rutile GeO2 [P42/mnm], interstitial As by DD-RSH-CAM (remark: the guest may have taken a host atom's site) => r_min(As–O), charge state q = +5 1.76 Å
gas-phase reaction SnH3(OEt) → SnH2 + EtOH by transition-state theory on CCSD(T)//PBE0-D3(BJ) (remark: not checked against measurements) => base-10 logarithm of the high-pressure limiting rate constant (in s⁻¹) at 200 °C -8.0, base-10 logarithm of the high-pressure limiting rate constant (in s⁻¹) at 300 °C -4.2, base-10 logarithm of the high-pressure limiting rate constant (in s⁻¹) at 400 °C -1.5
wurtzite-type ZnO with beryllium substituted on 25% of the cation sites, stress-free, one quasi-random Zn36Be12O48 cell by DFT-PBEsol (remark: not checked against measurements; functionals disagree widely) => kt² 4.8 %
low-density non-crystalline InGaZnO4 (mass density 4.75 g/cm³), In atom (bonded to 5 O and 1 H; to 5 O without the defect; 2.04 Å from the defect) at an O vacancy holding one H (charge +1; as H on metal; the missing O was bonded to 2 In, 1 Ga and 1 Zn; nearest metals Ga at 2.0 Å, In at 2.0 Å, In at 2.5 Å, Zn at 2.8 Å and Zn at 3.5 Å) by LAK on r²SCAN geometries (remark: such values missed their lab check, which had only other elements; a learned potential made the glass) => ¹¹⁵In NQCC (C_Q) 327 MHz
stepped Ru(10-15) with one Ru atom at a depth of 0.8 Å replaced by Cl, Cl relaxes off the site by rev-vdW-DF2 (remark: this method missed its lab check on pure metals; metastable, as the impurity lies lower away from the site) => formation energy of substitutional Cl on the Ru site relative to HCl(g) − 1/2 H2(g) and Ru(s) 0.08 eV, solute segregation energy (zero at the corresponding site 3.9 Å deep, negative where this site is more stable) -4.10 eV
amorphous In-Ga-Zn oxide (In:Ga:Zn = 1:1:4), O atom (bonded to 2 In, 1 Ga and 1 Zn; 2.72 Å from the defect) at an O vacancy (charge 0; the missing O was bonded to 1 In, 1 Ga and 1 Zn; nearest metals Ga at 1.4 Å, In at 1.8 Å, Zn at 2.5 Å, In at 3.5 Å and In at 3.5 Å) by LAK on r²SCAN geometries (remark: such values missed their lab check; a learned potential made the glass) => ¹⁷O QCC (C_Q) 2.16 MHz
conversion of HF and Si(OH)(PH2)(SiH3)2 to SiF(OH)(PH2)(SiH3) and SiH4 in an aqueous medium, undissociated molecules at 1 mol/L in pure water, no explicit solvent by DLPNO-CCSD(T)/CBS//B3LYP-D4 plus ωB97M-V/SMD solvation (remark: checked against only a few measurements; the continuum hydrates HF too weakly) => reaction Gibbs energy ΔrG at 25 °C -134.9 kJ/mol
the gas-phase reaction Ta(NtBu)(OtBu)3 → Ta(NtBu)(OH)(OtBu)2 + Me2C=CH2 by transition-state theory on r²SCAN-D4//PBE0-D3(BJ) (remark: not checked against measurements) => base-10 logarithm of the high-pressure limiting rate constant (in s⁻¹) at 200 °C -9.3, base-10 logarithm of the high-pressure limiting rate constant (in s⁻¹) at 300 °C -5.1, base-10 logarithm of the high-pressure limiting rate constant (in s⁻¹) at 400 °C -2.1
clean InN(0001)-2×2 with In adatoms, reaction H2(g) → H* + H* (dissociative adsorption; H goes to the In adatom and H to the In rest atom) at an adatom and the nearest rest atom (bare In and bare In), 1.30 nm² cell by rev-vdW-DF2//r²SCAN+rVV10 (remark: r2SCAN+rVV10 missed its lab check on barriers; the path was followed in a higher electronic state) => barrier height referenced to the adsorbed state 0.60 eV, activation energy for the back reaction 1.03 eV, overall energy barrier (largest rise from any state to a later one) 0.60 eV
monoclinic Al3YN4 [Cm], Ti_{Y} center, an ordered alloy by DFT-HSE06 (remark: less sure for a partly filled d or f shell; the host's gap may be too narrow; this method missed its lab check) => E(+1/0) - E_VBM 3.35 eV, E_CBM - E(+1/0) 0.39 eV
the gas-phase reaction Ni(acac)2 → Ni(CH3C(O)CHCO)(acac) + CH3, acac: acetylacetonate by r²SCAN-D4//PBE0-D3(BJ) (remark: not checked against measurements; the program warned about an electronic state; a ground state's spin is unsure) => molar reaction enthalpy at 298 K 278.5 kJ/mol
freestanding (112)-oriented tetragonal Hf0.5Zr0.5O2 (P42/nmc) thin film with a thickness of 8 cation layers, indexed on a 3.6 × 3.6 × 5.2 Å cell, Hf and Zr in alternate planes, with 4 H2O taken up on each face per 37 Å² cell by r²SCAN+rVV10 (remark: not checked against measurements; it may have no barrier to the lower form; only metastable) => formation energy relative to monoclinic P21/c bulk and gas-phase H2O at 0 K -85.7 meV per cation, energy relative to the most stable structure found for this film 70 meV per cation
bilayer of GaSe-type In2SSe (Se-In-In-S from the bottom) on InSe sliding from AbbA BaaB to AbbA CbbC stacking, sites lettered from the bottom, anions in capitals, strained to a common lattice by optB86b-vdW (remark: not checked against measurements) => lattice const. 3.982 Å, change in the potential step ΔV = V(vacuum above) − V(vacuum below) -0.4 mV, switchable P_2D (half the absolute change in vertical dipole per area) 0.002 pC/m
the gas-phase reaction Ru(cod)(CO)3 → Ru(cod)(CO)2 + CO, cod: 1,5-cyclooctadiene by a collision-limit estimate on ωB97M(2)//PBE0-D3(BJ) with Lindemann falloff (remark: not checked against measurements) => upper-limit log10 k (k in s⁻¹) at 300 °C with 100 Pa of N2 as bath gas 5.0
Nb5 cluster adsorbed on monolayer MoS2, unreacted with the surface by r²SCAN+rVV10 (remark: this method missed its lab check; rests on an intact structure that is metastable against reacting with the surface) => energy of the heaped or upright form less the flat-lying form -1.07 eV
rutile TiO2, (001) film strained 50% of the way to the lattice of IrO2, space group P42/mnm, the ideal rutile cell's axes a ≤ b by r²SCAN+rVV10 (remark: this method missed its lab check; r2SCAN+rVV10 missed a lab check of how strain shifts anatase's soft mode; undoped rutile TiO2 comes out much too soft) => frequency of the soft mode polarized along a 134 cm-1, b-axis soft-mode frequency 134 cm-1, frequency of the soft mode polarized along c 128 cm-1, soft-mode share of the a-axis lattice permittivity 0.97, Δε_soft/ε_ion along b 0.97, soft-mode fraction of the ionic dielectric constant along c 1
reaction Ti(N(CH3)2)2(Cp)* → Ti(N(CH3)2)(Cp)* + N(CH3)2* on Si-terminated C49-TiSi2(021) (axes a < c < b) by optB88-vdW//rev-vdW-DF2 (remark: this method puts whole depositions too far uphill) => reaction energy relative to isolated adsorbed species, without coadsorbate interactions -0.83 eV
low quartz (SiO2), Sn_{Si}–O_{i} pair, charge -2, C1 symmetry, atom: the defect's O, with 2 Si and 1 Sn as neighbours by DFT-r2SCAN => largest eigenvalue of the on-site force-constant matrix (all other atoms held fixed) 28.0 eV/Å², intermediate principal value of the onsite force-constant tensor Φii (all other atoms clamped) 20.3 eV/Å², self-force constant along the softest principal axis with the rest of the lattice frozen 6.13 eV/Å²
NiF2(H2O)4⁺ (aq), octahedral, doublet by B3LYP-D4/C-PCM with no outer waters => highest normal-mode frequency (harmonic) 3789 cm-1
gas-phase dissociative ionization e⁻ + Zr(NH2)2(NMe2)2 → Zr(NH2)(NMe2)2 + NH2⁺ + 2 e⁻ by r²SCAN-D4//ωB97X-D3(BJ) (remark: not checked against measurements) => reaction threshold energy from thermochemistry at 0 K 15.09 eV
O + Bi system (two neutral atoms in free space), lowest electronic state found, relative to the separate atoms by scalar-relativistic MP2 (remark: not checked against measurements; lacks spin-orbit coupling, which matters here) => pair interaction energy at an interatomic distance of 0.9 Å 133.8 eV, pair interaction energy at an interatomic distance of 1 Å 83.72 eV, pair interaction energy at an interatomic distance of 1.1 Å 51.30 eV, pair interaction energy at an interatomic distance of 1.2 Å 29.65 eV, pair interaction energy at an interatomic distance of 1.3 Å 15.83 eV, pair interaction energy at an interatomic distance of 1.4 Å 7.174 eV
Td-IrTaTe4, r2SCAN structure, axes a < b < c by DFT-r2SCAN (remark: without dispersion, so weakly bound layers or chains may lie too far apart; its Fermi surface is small, so slight doping could change this greatly) => Sharvin conductance per unit area through the (111) plane 0.0587 ×10¹⁵ S/m²
an extra Cu atom in amorphous Si2N2O, charge 0, mean over cells by DFT-r2SCAN (remark: a learned potential made the glass; charge or spin leaves the guest in some cells) => Bader charge of Cu at the transition state of migration 0.65 e, total spin moment at the transition state (TS) of the hop 1 Bohr magnetons, nearest-neighbour distance of Cu at the migration saddle point 2.04 Å, strain energy of the amorphous host at the migration saddle point 1.95 eV
the aqueous cleavage of the Si-O bond of Si(OH)3-OAl(OH)2(H2O) (a cluster model of a silicate of Al) by HF2⁻, 3 further explicit waters, etchant at 1 mol/L, associative path by r²SCAN-D4/SMD//B3LYP-D4 (remark: this method missed its lab check; includes the metal's uptake of water; the metal may hold too few waters; forms with a further bridge, which can be much lower, were left out) => ΔG of the reactant complex vs. separated reactants (25 °C) -34.6 kJ/mol, free energy of TS1 (Si–F formation with H transfer) relative to the isolated reactants at 25 °C 19.5 kJ/mol, ΔG for forming the first intermediate, an adduct, from the separate reactants at 25 °C 7.0 kJ/mol, ΔG(TS2, 3 H transfers) vs. separated reactants at 25 °C 13.3 kJ/mol, relative Gibbs energy of the adduct INT2 (25 °C, separated reactants as zero) -8.5 kJ/mol, Gibbs free energy of TS3 (Si-O bond cleavage) relative to the separated reactants at 25 °C 2.4 kJ/mol